Simulation summary

crystal & space group & case & functional & remark & formation energy [eV per atom] \\
\hline
Cr2CN & P-6m2 & 1 + 1 superlattice & r²SCAN & - & -0.22 \\
CGaScY$_{2}$ & P4/mmm, no. 123 & - & RPA@r²SCAN & doubtful: it includes the strain energy of another functional's geometry & -0.65 \\
AgBa$_{2}$IrS$_{4}$ & C2/m, no. 12 & 1/1 superlattice & r²SCAN & - & -1.21 \\
AgH$_{4}$Li$_{3}$S$_{2}$Se$_{2}$ & P1, no. 1 & 1/1 superlattice & r²SCAN & - & -0.63 \\
NbSe2 & R-3m & - & r²SCAN+D3(BJ) & - & -0.95 \\
CCd$_{2}$SiTi$_{4}$ & P2/m, no. 10 & 1/1 superlattice & GGA-PBEsol & - & -0.34 \\
AuCuNi$_{4}$ & P$\bar{3}$m1, no. 164 & 2/2 superlattice & SevenNet-l3i5 (machine-learned potential) & - & 0.17 \\
Pd$_{2}$PtYb & P4/mmm, no. 123 & - & rVV10+SOC & - & -0.73 \\